Calculated properties

reaction Ru(PhEt)* → Ru* + PhEt* on Ru(10-11), PhEt: ethylbenzene; rev-vdW-DF2 (remark: close to its periodic image, so may depend on the cell's size; DFT didn't follow the whole path); transition-state Ru–C bond length for the bond being broken: 3.22 Å; magnitude of the imaginary vibrational wavenumber at the saddle point, slab kept rigid: 65 cm-1; net adsorbate charge at the transition state from Bader analysis: -0.52 e; ZPE correction to Ea,fwd: -0.11 eV